Calculated properties

Compound; Space group; Method; Remark; Excess enthalpy over a mechanical mixture of Pca21 NiAsP and Pca21 NiBiP [meV per atom]
Ni2BiAsP2; No. 4; r2SCAN; doubtful: it includes the strain energy of another functional's geometry; 44.66